First-principles data

PBEsol+D3(BJ) predicts that Ba4Sr4Si3Ge (space group P-43m) (remark: doubtful: it includes the strain energy of another functional's geometry) has a ΔE_f of -0.42 eV atom⁻¹.

r²SCAN+rVV10 predicts that Ti2Ni2InSb (space group I-42d) (remark: doubtful: it includes the strain energy of another functional's geometry) has a ΔE_f of -0.56 eV atom⁻¹.